Computed values

Task: estimate the transition-state theory on optB88-vdW//r²SCAN+rVV10 result for bis(ethylcyclopentadienyl)ruthenium adsorbed on a full inhibitor layer of butyltrihydroxysilane (bound by Si(nBu)(OH)3 → SiC4H11O3* + H*; 2.8 per nm²), less one molecule per cell, on methyl-terminated amorphous SiO2 with residual OH (2.8 Si-CH3 and 1.4 OH per nm²), a model of SiOCH (lateral cell area 1.45 nm², under 10 Pa of gas) (remark: not checked against measurements; one patch of a glass that a learned potential made; the slab may have a lower form; with estimated vibrations).
Answer: log10 θ_mol,eq (fractional, non-reactive) at 250 °C -3.7